a-InGaZnO4, O atom (of a hydroxyl; neighbours In at 2.10 Å (which has 6 O), In at 2.14 Å (5 O); H at 0.995 Å; 1.0 Å from the defect) at interstitial H (charge +1; as a hydroxyl; nearest metals Zn at 2.6 Å, In at 2.6 Å, Ga at 2.6 Å, In at 2.7 Å and Zn at 2.8 Å), broadening of 1 eV, energy axis shifted so the ZnO peak matches experiment
functional: r²SCAN with a full core hole
remark: not checked against measurements; a learned potential made the glass; includes a lasting rearrangement of the glass
oxygen K-edge photoabsorption cross section at peak 1 of 2: 1.45 Mb
absolute height of the 2nd of 2 peaks in the oxygen K-edge absorption spectrum: 0.42 Mb

amorphous gallium zinc oxide with an atomic Ga:Zn ratio of 5:1, O atom (neighbours Ga at 1.80 Å (which has 4 O), Ga at 1.85 Å (5 O), Ga at 1.88 Å (5 O)), pristine, quenched model 4, 1 eV broadening, energies calibrated against the measured ZnO peak
functional: LAK with a full core hole on r²SCAN geometries
remark: not checked against measurements; a learned potential made the glass
oxygen K-edge photoabsorption cross section at peak 1 of 3: 0.79 Mb
absolute height of the 2nd of 3 peaks in the oxygen K-edge absorption spectrum: 0.94 Mb
O K-edge XAS peak height (absolute cross section, 3rd of 3 peaks): 0.76 Mb

amorphous In-Ga-Zn oxide (In:Ga:Zn = 3:1:2), O atom (neighbours Ga at 1.85 Å (which has 4 O), Zn at 2.06 Å (4 O), In at 2.08 Å (5 O)), defect-free, quenched sample 6, 1 eV broadening, energy scale calibrated to ZnO's measured peak
functional: r²SCAN with a full core hole
remark: not checked against measurements; a learned potential made the glass
absorption cross-section at the only O K-edge peak: 1.10 Mb

amorphous phase of In-Ga-Zn-O with 1:4:1 cation stoichiometry, O atom (neighbours Ga at 1.89 Å (which has 4 O), Ga at 1.96 Å (4 O), Ga at 1.98 Å (4 O), Zn at 2.19 Å (4 O); 3.83 Å from the defect) at an O vacancy (charge +2; the missing O was bonded to 3 Ga; nearest metals Ga at 2.4 Å, Ga at 2.8 Å, Ga at 2.9 Å, Ga at 3.2 Å and Ga at 3.3 Å), broadening of 1 eV, energy axis shifted so the ZnO peak matches experiment
functional: LAK with a full core hole on r²SCAN geometries
remark: not checked against measurements; a learned potential made the glass; includes a lasting rearrangement of the glass
oxygen K-edge photoabsorption cross section at peak 1 of 2: 1.49 Mb
absolute height of the 2nd of 2 peaks in the oxygen K-edge absorption spectrum: 0.89 Mb